DFT results

tetragonal Pb1 Se3 (P4̄2₁m, #113) | r2SCAN+rVV10 | E_f: -0.2 eV per atom
trigonal Fe1 O9 Re1 Sr3 V1 (P3̄m1, #164) | r2SCAN | width of the transparency window above the lowest plasmon: 0.45 eV | spectral width of the hyperbolic region: 0.08 eV | C* (CIE L*C*h): 12 | CIE 1976 lightness (L*): 39 | CIELAB a*: -8 | yellowness (b*): -9